First-principles data

surface step CH3OH* + F* → CH3O* + HF* on an Mo(110) slab carrying 7.1 preadsorbed F atoms per nm², slab cell with a surface area of 1.12 nm² by rev-vdW-DF2 (remark: not checked against measurements; the layer rearranges into a higher form than its reference, and a lower one may exist; an adsorbed state may be short-lived) => ΔE of reaction with adsorbates at infinite separation 0.02 eV